Calculated properties

According to r2SCAN+rVV10 with HSE06 band edges, the 2D heterostructure MoSeTe/PtS$_{2}$ has an electron barrier from the lower sheet into the upper of 0.757 eV.

According to r2SCAN+rVV10 with HSE06 band edges, GeS on SnS has an electron barrier from the lower sheet into the upper of -0.0964 eV.

According to r2SCAN+rVV10 with HSE06 band edges, the 2D heterostructure MoTe$_{2}$/WS$_{2}$ has an electron barrier from the lower sheet into the upper of 0.0701 eV.

At the r2SCAN+rVV10 with HSE06 band edges level, the 2D heterostructure GaS/arsenene shows an electron barrier from the lower sheet into the upper of 0.00797 eV.